initially clean α-Al2O3(1-102) after 1:2 replacement of oxygen by bromine (0.8 O nm⁻² replaced), periodic surface cell, 1.22 nm² in area by r2SCAN+rVV10 (remark: from a provisional projection) => initial-state average ICOHP of the back bonds to O left unbroken, for surface Al that gains 1 added Br neighbors -4.84 eV, average Al-O back-bond ICOHP after surface modification (unbroken bonds, surface Al with 1 added Br) -4.59 eV
fluorinated anatase TiO2(001) (F_term = 4.7 nm⁻²) after exchanging 1.6 O nm⁻² for 2 F each, periodic surface cell, 1.28 nm² in area by r2SCAN+rVV10 (remark: a rebuilt layer, which a real surface needn't reach; from a provisional projection) => initial-state average ICOHP of the back bonds to O left unbroken, for surface Ti that gains 1 added F neighbors -3.84 eV, average Ti-O back-bond ICOHP after surface modification (unbroken bonds, surface Ti with 1 added F) -3.67 eV
initially bare α-MoO3(010), after replacing 1.5 O per nm² by S, 1.29 nm² cell by r2SCAN+rVV10 (remark: from a provisional projection; the slab may be too thin) => initial-state average ICOHP of the back bonds to O left unbroken, for surface Mo that gains 1 added S neighbors -5.58 eV, average Mo-O back-bond ICOHP after surface modification (unbroken bonds, surface Mo with 1 added S) -5.65 eV
initially adsorbate-free hexagonal La2O3(0001) bearing 7.5 adsorbed HF per nm², periodic surface cell, 1.20 nm² in area by r2SCAN+rVV10 (remark: a rebuilt layer, which a real surface needn't reach; from a provisional projection) => initial-state average ICOHP of the back bonds to O left unbroken, for surface La that gains 1 added F neighbors -3.35 eV, average La-O back-bond ICOHP after surface modification (unbroken bonds, surface La with 1 added F) -3.30 eV
(110) face of W carrying half a monolayer of O adatoms in threefold hollows with 2×1 periodicity, following adsorptive uptake of 14.2 F per nm², periodic surface cell, 1.13 nm² in area by r2SCAN+rVV10 (remark: a rebuilt layer, which a real surface needn't reach; from a provisional projection) => average ICOHP per intact W–O backbond prior to modification, for raised surface W coordinated to 5 added F -4.43 eV, mean ICOHP per surviving W–O back bond on the modified surface (lifted surface W bonded to 5 of the added F atoms) -6.67 eV
bare m-ZrO2(001) + 0.9 HBr(ads)/nm² in a rearranged geometry, periodic surface cell, 1.07 nm² in area by r2SCAN+rVV10 (remark: from a provisional projection) => initial-state average ICOHP of the back bonds to O left unbroken, for surface Zr that gains 1 added Br neighbors -4.78 eV, average Zr-O back-bond ICOHP after surface modification (unbroken bonds, surface Zr with 1 added Br) -4.35 eV
HBr-covered rutile SnO2(110) (0.8 HBr/nm², initially bare), periodic surface cell, 1.29 nm² in area by r2SCAN+rVV10 (remark: from a provisional projection; sensitive to the slab's thickness) => initial-state average ICOHP of the back bonds to O left unbroken, for surface Sn that gains 1 added Br neighbors -5.00 eV, average Sn-O back-bond ICOHP after surface modification (unbroken bonds, surface Sn with 1 added Br) -4.34 eV